Q: What does r2SCAN give for GaAuY (Pnma, #62)?
A: The Y 4d PDOS per atom integrated over occupied states is 2.0, the occupied Y 4d band center relative to the Fermi level is -2.63 eV, the Au 5d PDOS per atom integrated over occupied states is 9.5, the occupied Au 5d band center relative to the Fermi level is -5.25 eV, the Ga 4s PDOS per atom integrated over occupied states is 1.2 and the occupied Ga 4s band center relative to the Fermi level is -6.68 eV.